With r2SCAN meta-GGA, we obtain for SrCuSn in P4/nmm a phonon-limited in-plane resistivity ρ_ab at room temperature of 21.19 micro-ohm cm, a c-axis ρ_e-ph at room temperature of 222.3 micro-ohm cm, a total EPC strength λ of 0.416 and a mean free path l_e of conduction electrons at room temperature of 7.073 nm.
With r2SCAN meta-GGA, we obtain for Al5AgTi in P4/mmm, #123 a phonon-limited in-plane resistivity ρ_ab at room temperature of 26.94 micro-ohm cm, a c-axis ρ_e-ph at room temperature of 34.19 micro-ohm cm, a total EPC strength λ of 0.412 and a mean free path l_e of conduction electrons at room temperature of 6.825 nm.